Simulation summary

[r2SCAN+rVV10//rev-vdW-DF2] BN_ad → B_ad + N_ad on RhSi(011) (MnP-type, Si-terminated, axes b < a < c) (remark: the same calculation in rev-vdW-DF2 missed its lab check): activation energy from the adsorbed reactant = 2.95 eV
[r2SCAN-D4//ωB97X-D3(BJ)] gas-phase dissociative electron attachment e⁻ + ZrCl2(OMe)2 → ZrCl(OMe)2 + Cl⁻ (remark: not checked against measurements): thermodynamic threshold energy at 0 K = 1.53 eV
[DD-r2SCAN] wurtzite zinc oxide in #186, Rh substituting for Zn, net spin 1 μB at charge +2 and 2 μB at charge +1: (2+/+) defect level above the top of the valence band = 1.03 eV, (2+/+) defect level below the bottom of the conduction band = 2.32 eV
[r2SCAN+rVV10] monoclinic (P21/c) ZrO2 with Sn on 18.8% of the cation sites, stress-free, one quasi-random Zr26Sn6O64 cell (remark: not checked against measurements): ΔE relative to the polar Pca2_1 phase = -22.1 meV per formula unit
[detailed balance with unit sticking on rev-vdW-DF2] Al(CH3CH(CH2)CH3)3(ads) on IrAl(110) terminated by a mixed Al/Ir layer (remark: this method missed its lab check on binding energies): log10(k_des/s⁻¹) at 200 °C = -0.3, log10(k_des/s⁻¹) at 300 °C = 3.1, log10(k_des/s⁻¹) at 400 °C = 5.6
[PBEsol (partly with r2SCAN force constants) + T-matrix and Boltzmann transport] β-Si3N4 in P63/m, interstitial O, charge -2, no free-carrier scattering, 1e20 defects/cm³ (remark: the same calculation in r2SCAN missed its lab check on dopants that give free carriers; the defect's scattering is probably a little low; this method makes the pure crystal's conductivity far too high): average phonon-defect scattering rate at 2 THz due to force-constant changes only = 0.52 ns⁻¹, average phonon-defect scattering rate at 3 THz due to force-constant changes only = 6.0 ns⁻¹, average phonon-defect scattering rate at 4 THz due to force-constant changes only = 7.4 ns⁻¹, average phonon-defect scattering rate at 6 THz due to force-constant changes only = 68 ns⁻¹, average phonon-defect scattering rate at 8 THz due to force-constant changes only = 120 ns⁻¹, average phonon-defect scattering rate at 12 THz due to force-constant changes only = 120 ns⁻¹
[LAK on r2SCAN geometries] amorphous In-Ga-Zn oxide (In:Ga:Zn = 2:1:3), Zn atom (bonded to 4 O at 1.93 to 2.10 Å), defect-free, quenched sample 2 (remark: such values missed their lab check; a learned potential made the glass; the sign means little, as η is near 1): nuclear quadrupole coupling constant C_Q of ⁶⁷Zn = -19.0 MHz
[B3LYP-D4/C-PCM] the first transition state in the aqueous cleavage of the In-O bond of In(OH)2(H2O)-OSn(OH)3 (a cluster model of an oxide of In, Ga, Zn or Sn, such as IGZO or ITO) by HCl, 3 further explicit waters, etchant at 1 mol/L, its parts already together, a path on which the metal first binds the new group; at this point: In-Cl forms: length of the In–O bond to the leaving group = 2.107 angstrom, imaginary frequency magnitude = 51 1/cm, internuclear distance of the nascent In–Cl bond = 3.369 angstrom, angle of the bond being formed to the leaving-group bond = 63 °